Computed values

Calculations on ZnMg2CaN in P4/mmm with HSE06 yield a formation enthalpy of -0.31 eV atom⁻¹. Calculations on BiSc6Se3 in P2_1/m with PBEsol yield a formation enthalpy of -1.14 eV atom⁻¹.